{"compound": "B4N3As", "space_group": "Amm2, No. 38", "system": "using the B4N3P cell parameters", "method": "LDA+SOC", "density of states within about 0.4 eV of the Fermi level [states/eV per atom]": 0.065}
{"compound": "NbMo3S4Se4", "space_group": "P3m1, No. 156", "method": "GFN1-xTB (tight binding)", "density of states within about 0.4 eV of the Fermi level [states/eV per atom]": 0.255, "shear modulus (Hill average) [GPa]": 21.19, "Young's modulus (Hill average) [GPa]": 55.79, "elastic constant C11 [GPa]": 133.9, "elastic constant C12 [GPa]": 31.47, "elastic constant C13 [GPa]": 11.22}
{"compound": "In3AlB2N6", "space_group": "Amm2, No. 38", "method": "rev-vdW-DF2", "remark": "doubtful", "density of states within about 0.4 eV of the Fermi level [states/eV per atom]": 0.404}
{"compound": "Ti2TaNbAl12", "space_group": "Pmmm, No. 47", "system": "under uniaxial strain of +2% in the [100] direction", "method": "DFT-PBEsol", "density of states within about 0.4 eV of the Fermi level [states/eV per atom]": 0.318, "energy relative to the unstrained cell [meV/atom]": 3.611, "uniaxial stress, positive in tension [GPa]": 3.694}
{"compound": "GaB5P3As3", "space_group": "P3m1, No. 156", "method": "WC", "density of states within about 0.4 eV of the Fermi level [states/eV per atom]": 0.157}
{"compound": "Pb3C2Ge", "space_group": "Cmc21", "system": "at 8 GPa", "method": "TPSS", "density of states within about 0.4 eV of the Fermi level [states/eV per atom]": 0.317}
{"compound": "WGeSi", "space_group": "Amm2", "system": "-1% uniaxial strain along [010]", "method": "DFT (r2SCAN)", "remark": "doubtful", "density of states within about 0.4 eV of the Fermi level [states/eV per atom]": 0.146}
{"compound": "modified-fluorite ruthenium dioxide", "method": "DFT (r2SCAN)", "density of states within about 0.4 eV of the Fermi level [states/eV per atom]": 0.463}
{"compound": "Hf2TiWSi8", "space_group": "C222, No. 21", "system": "shear strain of +2.25% between the [001] and [100] directions", "method": "DFT (r2SCAN)", "density of states within about 0.4 eV of the Fermi level [states/eV per atom]": 0.285}
{"compound": "Mo2Pt4NiSi5", "space_group": "Pm, No. 6", "system": "under uniaxial strain of +2% in the [001] direction", "method": "DFT-PBEsol", "density of states within about 0.4 eV of the Fermi level [states/eV per atom]": 0.453, "energy relative to the unstrained cell [meV/atom]": 3.113, "uniaxial stress, positive in tension [GPa]": 3.649}
{"compound": "HfNbV2O8", "space_group": "P2/m, No. 10", "system": "biaxial ε∥ = +1.5%, (001) plane", "method": "DFT (LDA)", "density of states within about 0.4 eV of the Fermi level [states/eV per atom]": 0.559, "spin polarisation near the Fermi level [%]": 83.48, "largest spin moment on one atom [μB]": 1.308, "energy relative to the unstrained cell [meV/atom]": 3.627, "mean in-plane stress, positive in tension [GPa]": 3.981}
{"compound": "MnCoN", "space_group": "Pnma, No. 62", "method": "DFT-PBEsol", "density of states within about 0.4 eV of the Fermi level [states/eV per atom]": 0.911, "spin polarisation near the Fermi level [%]": -5.07, "largest spin moment on one atom [μB]": 2.234}
{"compound": "MoW3Te8", "space_group": "Pm, No. 6", "method": "PBE+D3(BJ)", "density of states within about 0.4 eV of the Fermi level [states/eV per atom]": 0.310}
{"compound": "CdSe", "space_group": "Fm-3m", "system": "started as Pmmn", "method": "DFT (LDA)", "remark": "doubtful", "density of states within about 0.4 eV of the Fermi level [states/eV per atom]": 0.202}
{"compound": "TaZr2Si3C6", "space_group": "P3m1", "method": "DFT-PBEsol", "remark": "doubtful: the average over energy may be far from the value at the Fermi level itself, and can even change the other way", "density of states within about 0.4 eV of the Fermi level [states/eV per atom]": 0.186}
{"compound": "Pb3NAs", "space_group": "Pnma", "method": "PBE+D3", "density of states within about 0.4 eV of the Fermi level [states/eV per atom]": 0.374}